Calculated properties

When a metal with a share of the trapped electrons at an O vacancy (charge 0) in amorphous InGaZnO4 of low density (5.24 g/cm³) is calculated with r2SCAN ΔSCF (remark: not checked against measurements; a learned potential made the glass; some sites include a lasting rearrangement of the glass), the core-level In 3d binding-energy shift (relative to its element's mean in the defect-free film, mean over 19 sites where that is In) is -0.10 eV, the core-level In 3d binding-energy shift (relative to its element's mean in the defect-free film, lowest of 19 sites where that is In) is -0.70 eV, the core-level In 3d binding-energy shift (relative to its element's mean in the defect-free film, highest of 19 sites where that is In) is 0.69 eV, the scatter (1σ) of the core-level In 3d binding-energy shift (over 19 sites where that is In) is 0.37 eV, the core-level In 3d binding-energy shift (relative to its element's mean in the defect-free film, mean over the 9 sites where it's bonded to 3 O) is -0.07 eV and the core-level In 3d binding-energy shift (relative to its element's mean in the defect-free film, mean over the 9 sites where it's bonded to 4 O) is -0.22 eV.